Simulation summary

| compound | case | functional | remark | E_def,surf [eV] | adsorbate distortion energy [eV] | E_int between the deformed adsorbate and surface [eV] | nonlocal vdW term of the adsorption energy [eV] |
|---|---|---|---|---|---|---|---|
| CF3COOH/a-SiO2 (2.1 OSiMe3 nm⁻², 2.1 OH nm⁻²) | coverage 0.69 per nm², intact | r²SCAN+rVV10 | one small patch, and a learned potential made the glass; the surface is metastable, as it has a lower form; at best metastable, as a reacted form is lower in r2SCAN+rVV10 | 0.19 | 0.03 | -1.05 | -0.33 |